First-principles data

compound, symmetry, method, luminescence bandwidth of divalent europium at 300 K [meV]
Li4Ca3Si2N6, "P-1, #2", a calculation of Eu²⁺'s light (r2SCAN+U ΔSCF and a learned potential's force constants), 237
CaLu2HfO6, Pc, a calculation of Eu²⁺'s light (r2SCAN+U ΔSCF and a learned potential's force constants), 573